Calculated properties

formula, symmetry, system, method, remark, result, expt.
Ba2PtGe, R3m, -, r2SCAN+rVV10, -, field gradient Vzz (Pt) 31.7 ×10²¹ V/m²; field gradient's asymmetry (Pt) 0.00, -
ML PtTe2 in contact with Al(110), -, -, r2SCAN+rVV10, -, change of vacuum level on adding the sheet 0.565 eV, -
FePd2Pt, P2_1/m, -, r2SCAN+SOC, -, magnetic anisotropy constant 0.43 MJ/m³; magnetic anisotropy energy 0.15 meV per magnetic atom; magnetic anisotropy field 1.2 T; magnetic hardness parameter 0.82; bound on the energy product 157 kJ/m³, -
TeSe2, R-3m, -, HSE06+SOC, -, "undoped Seebeck coefficient (c, 300 K) -108 μV/K", -
Sc4Co2Ru, R-3m, -, r2SCAN+SOC, -, magnetic anisotropy constant 0.15 MJ/m³; magnetic anisotropy energy 0.055 meV per magnetic atom, -
Ba2Hf3O8, C2/m, "vanadium substituting for hafnium, site 4h at 0 0.26 0.5, in the growth that favours it most", r2SCAN with HSE06 band edges, -, formation energy with Fermi level at valence band top (charge +1) -2.48 eV; formation energy with Fermi level at valence band top (charge 0) 0.38 eV; formation energy with Fermi level at valence band top (charge -1) 4.09 eV; formation energy with Fermi level at valence band top (charge -2) 8.67 eV, -
body-centered tetragonal niobium(IV) oxide, I4_1/a, "missing niobium atom, site 16f at 0.13 0.38 0.22, in the growth that favours it most", r2SCAN with HSE06 band edges, "further charges may be stable; The perfect crystal gains by a distortion that a defect or a carrier set off in another calculation, so it is probably unstable at 0 K, and these numbers are for the undistorted form", formation energy with Fermi level in mid gap 0.72 eV, -
bismuth copper selenium oxide, P4/nmm, on the r2SCAN structure, G0W0 from PBE, -, calculated least direct gap 1.08 eV, -
SnGeS2, Pmc21, -, HSE06+SOC, -, "undoped conductivity over relaxation time (c, 600 K) 1.9e-05 ×10¹⁸ per Ω m s", -
AuGa2Se4, P-42m, -, r2SCAN+rVV10, -, field gradient Vzz (Au) -7.96 ×10²¹ V/m²; field gradient's asymmetry (Au) 0.00; quadrupole coupling size (Au) 105 MHz; highest NQR line (Au) 52.6 MHz, -
Np2Pt2In, P4/mbm, -, r²SCAN, -, field gradient Vzz (Pt) 25.8 ×10²¹ V/m²; field gradient's asymmetry (Pt) 0.45, -
HfZr3Co2, Fmm2, -, r2SCAN+SOC, -, magnetic anisotropy constant 0.066 MJ/m³; magnetic anisotropy energy 0.023 meV per magnetic atom, -
K2NaFeF6, Fm-3m, -, r2SCAN+SOC, -, "orbital moments (spins along c, Fe) 0.011 μB; orbital moments (spins along a, Fe) 0.011 μB", -
Rb2AuI8, C2/m, -, r2SCAN+rVV10, -, quadrupole coupling size (Au) 217 MHz; highest NQR line (Au) 109 MHz, -
PdIrO4, P2/m, 193Ir Mössbauer spectrum, r²SCAN, -, quadrupole splitting (Ir) 2.73 mm/s; field gradient Vzz (Ir) 17.4 ×10²¹ V/m²; field gradient's asymmetry (Ir) 0.32, -
La2RuIrP2O2, P-4m2, -, r²SCAN, -, field gradient Vzz (Ru) 0.54 ×10²¹ V/m², -
ML PbI2 in contact with Mo(100), -, -, r2SCAN+rVV10 with HSE06 band edges, "the sheet didn't stay whole; this method failed a lab check: a barrier's change between two contacts, against spectra", electron barrier 1.107 eV, -
Gd3Pt2In3, P-62m, -, r²SCAN, -, field gradient Vzz (Pt) 31.1 ×10²¹ V/m²; field gradient's asymmetry (Pt) 0.01, -
Gd3Sc5O12, Ia-3d, at 300 K, r²SCAN, -, median free path (heat carriers) 38 nm; median speed (heat carriers) 3.0 km/s; median lifetime (heat carriers) 12 ps, -
Sr2CoTiO6, P4/mmm, -, HSE06, -, sizes of the largest moments within atomic spheres (Co) 2.63 μB; sizes of the largest moments within atomic spheres (O) 0.11 μB, -
thallium(I) orthoborate, P6_3/m, at 300 K, r²SCAN, -, median free path (heat carriers) 8.9 nm; median speed (heat carriers) 1.0 km/s; median lifetime (heat carriers) 8.6 ps, -
L10 FeNi, P4/mmm, -, r2SCAN+SOC, -, magnetic anisotropy constant 0.13 MJ/m³; magnetic anisotropy energy 0.0094 meV per magnetic atom; magnetic anisotropy field 0.18 T; magnetic hardness parameter 0.22; bound on the energy product 243 kJ/m³, "FeNi (L1_0, P4/mmm): magnetic anisotropy constant 1.3 MJ/m³ (298 K)"
RuRhPt, Imm2, -, r²SCAN, -, field gradient Vzz (Pt) -1.05 ×10²¹ V/m²; field gradient's asymmetry (Pt) 0.85, -
K4SnO4, P-1, "Sb on Sn's site, in the growth that favours it most", r2SCAN with HSE06 band edges, -, formation energy with Fermi level in mid gap -0.58 eV, -